Mn2Ti3N5 (P4/mmm) was studied in r2SCAN, where its largest local moment equals 3.39 μB, its net magnetization equals 0.22 T, its abs(P(E_F)) equals 6 % and its ferromagnetic stabilization energy relative to the lowest competing magnetic order equals -35 meV per magnetic atom. Within HSE06, V2W2O9 (R-3c) is found to have a largest local moment of 1.47 μB, a net magnetization of 0.00 T and a ferromagnetic stabilization energy relative to the lowest competing magnetic order of -63 meV per magnetic atom. Within r2SCAN, Ni4Pd5Cu (P4/m) is found to have a largest local moment of 0.95 μB, a net magnetization of 0.44 T, an abs(P(E_F)) of 74 % and a ferromagnetic stabilization energy relative to the lowest competing magnetic order of 29 meV per magnetic atom. Co2NiCuBe3 (I4mm) was studied in r2SCAN, where its largest local moment equals 1.69 μB, its net magnetization equals 0.59 T, its abs(P(E_F)) equals 17 % and its ferromagnetic stabilization energy relative to the lowest competing magnetic order equals 10 meV per magnetic atom. Within r2SCAN, SrCoPd (P4/nmm) is found to have a largest local moment of 2.00 μB, a net magnetization of 0.00 T, an abs(P(E_F)) of 0.00 % and a ferromagnetic stabilization energy relative to the lowest competing magnetic order of -6 meV per magnetic atom. CuTaTe3 (P2/m) was studied in r2SCAN, where its largest local moment equals 0.45 μB, its net magnetization equals 0.00 T, its abs(P(E_F)) equals 0.00 % and its ferromagnetic stabilization energy relative to the lowest competing magnetic order equals -28.9 meV per magnetic atom. Fe2GeO5 (Pmc21) was studied in HSE06, where its largest local moment equals 3.72 μB, its net magnetization equals 0.00 T and its ferromagnetic stabilization energy relative to the lowest competing magnetic order equals -259 meV per magnetic atom. NiTiTe4 (P4/nbm) was studied in r²SCAN+rVV10 (remark: the magnetic order is undecided), where its largest local moment equals 0.10 μB, its net magnetization equals 0.01 T, its abs(P(E_F)) equals 40 % and its ferromagnetic stabilization energy relative to the lowest competing magnetic order equals 0.0 meV per magnetic atom.